1. AuGeTe (Pmn2$_{1}$): r²SCAN contrast of the reflectance between polarisations at 633 nm 1 points